According to DFT (PBEsol), a foreign Ag atom on the (110) crystal face of tungsten [Im-3m, No. 229] (unreconstructed, with the step along [1-11], on the vicinal (5 4 -1) surface with terraces 11.6 Å wide, one Ag per 8.2 Å of step, with Ag in place of a top-layer W atom in the terrace's middle) (remark: converged only to about 0.04 eV) has a change in the work function from the clean surface's of 0.02 eV. At the DD-r²SCAN level, the La_Hf–Nb_Hf center in monoclinic hafnia [P2₁/c, No. 14] (in its lowest form at each charge) (remark: not checked against measurements) shows a relaxation volume (charge -1, Fermi level at the valence band top) of 12.6 Å³ and a relaxation volume (charge -1, Fermi level at the conduction band bottom) of 11.4 Å³. According to HSE06-D3(BJ)//r²SCAN+rVV10, the reaction Ta-O-H* + ZnEt2 → Ta-O-ZnEt* + C2H6 (next cycle's ligand exchange; following O-H* + TaCl5 → O-TaCl4* + HCl and then O-TaCl4* + H2O → O-TaCl3(OH)* + HCl and then O-TaCl3(OH)* + H2O → O-TaCl2(OH)2* + HCl and then O-TaCl2(OH)2* + H2O → O-TaCl(OH)3* + HCl and then O-TaCl(OH)3* + H2O → O-Ta(OH)4* + HCl; the grafted Ta is bonded to one O and one OH of the surface) on α-cristobalite SiO₂(101) with a single-silanol density of 4.9 nm⁻² (1.63 nm² cell) has a computed gap of the thin slab with its surface states (before the step) of 6.97 eV, a highest occupied level of the slab (before the step, relative to vacuum) of -8.42 eV, a lowest unoccupied level of the slab (before the step, relative to vacuum) of -1.46 eV, a computed gap of the thin slab with its surface states (after the step, with any gaseous product gone) of 5.38 eV, a highest occupied level of the slab (after the step, with any gaseous product gone, relative to vacuum) of -6.88 eV and a lowest unoccupied level of the slab (after the step, with any gaseous product gone, relative to vacuum) of -1.50 eV. According to HSE06-D3(BJ)//r²SCAN+rVV10, the reaction N-H* + SiH2(NEt2)2 → N-SiH2(NEt2)* + HNEt2 (first ligand exchange) on 2×1-reconstructed silicon (100) surface with each dimer capped by one NH₂ and one H, every NH₂ at the same end along the row (1.18 nm² cell) (remark: not checked against measurements; the by-product is still bonded) has a reaction energy (from the separated reactants to the adsorbed products, before desorption) of -0.15 eV and a desorption energy of the gaseous product of 0.25 eV. At the PBEsol ΔSCF on r²SCAN geometries level, Mg on Si's site next to P on C's site in 4H-SiC [P63mc] (4H polytype, charge -1, on the C site with 4 Si at 1.89 Å and the Si site with 4 C at 1.88 to 1.89 Å, atom: Si with 3 C at 1.86 to 1.88 Å and 1 P at 2.12 Å, 2.1 Å from the defect) (remark: such values missed their lab check; the frozen core may make Si's shifts 10 to 20% too large) shows a core-level Si 2p binding-energy shift (relative to the same site in the perfect crystal) of -0.46 eV and a core-level Si 2p binding-energy shift (relative to the mean over Si's sites in the perfect crystal) of -0.44 eV. At the r²SCAN+rVV10 on r²SCAN geometries level, the recoil ejection of Sr from the surface of bare tetragonal SrTiO3(001), TiO2-ended (kick along the outward normal to the Sr atom, which has 12 Sr-O bonds to the surface and lies 1.85 Å below the highest atom, 1.21 nm² cell at 0 K) (remark: not checked against measurements) shows a frozen-atom removal energy (to take neutral Sr far away with every atom frozen) of 11.31 eV. At the PBEsol ΔSCF on HSE06 geometries level, an O atom (bonded to 3 Hf at 2.03 to 2.19 Å; 3.1 Å from the defect's centre; 3.4 Å into the amorphous HfO2 from the interface) at an O vacancy with added H (charge +3; 5.1 Å into the amorphous HfO2 from the interface) in a stack of all-amorphous HfO₂-on-InGaZn₄O₇ stack (remark: atoms' shifts narrowly missed their lab check; one small model of the interface; includes a wider rearrangement of the stack; atoms move off their sites; the passivant doesn't stay bonded at the defect; the defect has rebonded away from its first site) shows a core-level O 1s binding-energy shift (relative to the same atom without the defect) of 0.83 eV, an initial-state part of the O 1s shift (relative to the same atom without the defect) of 0.74 eV and a final-state (screening) part of the O 1s shift (relative to the same atom without the defect) of 0.09 eV. According to HSE06+D3(BJ)//r²SCAN+rVV10, the Pt cluster of 6 atoms on β-Si₃N₄(10-10) carrying 4.5 NH₂/nm² and 4.5 NH/nm² (lowest form found, unreacted with the surface) (remark: the same calculation in r2SCAN+rVV10 missed its lab check; a lower flat form between the capping groups may have been missed; rests on an intact structure that is metastable against reacting with the surface; the flat form isn't level) has a binding energy per atom against free atoms (positive if bound) of 3.97 eV and an energy to split into adsorbed clusters of 4 and 2 atoms of 2.76 eV. According to B3LYP-D4/C-PCM, the aqueous cleavage of the Si-O bond of Si(OH)3-OHf(OH)3 (a cluster model of a silicate of Hf) by HF2⁻ (3 further explicit waters, etchant at 1 mol/L, associative path) (remark: this method missed its lab check; the metal has fewer neighbors than in many solids, so may react far more easily than its film; the metal may hold too few waters; forms with a further bridge, which can be much lower, were left out) has a Gibbs energy rise at 25 °C (between the two points that set ωB97M-V's barrier) of 77.3 kJ/mol. At the r²SCAN+rVV10 level, acetic acid adsorbed on fluorinated α-Al2O3(1-102), with 8.2 terminal F and 8.2 bridging F per nm² (coverage 0.82 per nm², intact) (remark: the surface is metastable, as it has a lower form; a bond of the surface opens) shows a deformation energy of the surface of 1.32 eV, a deformation energy of the adsorbate of 0.26 eV, an interaction energy of the deformed adsorbate and surface of -4.09 eV and a nonlocal dispersion term of the adsorption energy of -0.26 eV. According to optB88-vdW//rev-vdW-DF2, the dissociation of adsorbed (CH₃)₃CNH₂ into adsorbed (CH₃)₃CNH and H on the Hf/N-terminated HfN(100) surface (remark: not checked against measurements) has a reaction energy (each species adsorbed separately) of -0.58 eV. At the ωB97M-V//ωB97X-D3(BJ) level, the gas-phase dissociative electron attachment e⁻ + S(NEtMe)2 → S(NEtMe)⁻ + NEtMe (remark: not checked against measurements) shows a thermochemical threshold energy at 0 K of 0.81 eV. At the PBEsol on r²SCAN geometries level, an additional molybdenum atom in the amorphous HfAl₂O₅ matrix (mean over cells' lowest sites) (remark: not checked against measurements; a learned potential made the glass; this method may prefer other sites) shows a transition level above valence band (+5/+4) of 1.85 eV and a transition level above valence band (+4/+3) of 1.94 eV. According to r²SCAN on r²SCAN+rVV10 geometries, the adsorbed product of the step Pt(MeCp)Me3 → Pt(MeCp)Me2* + Me* on bare Rh(111) slab (coverage 1.01 per nm²) (remark: the product may have lower forms) has a work function with the adsorbate of 3.85 eV. At the DFT (PBEsol) level, a SnS-type PbGeSSe monolayer with Ge and Se on top and Pb and S on the bottom (relaxed from a polar start) (remark: not checked against measurements) shows a valence band maximum relative to the vacuum above of -4.834 eV and a conduction band minimum relative to the vacuum above of -3.806 eV. At the rev-vdW-DF2 level, a layer of H atoms adsorbed on stepped Ir(211) (15.1 H atoms/nm²) (remark: this method missed its lab check on pure metals) shows a mean adsorption energy per H atom (H taken from gaseous ½ H2, negative if exothermic) of -0.58 eV.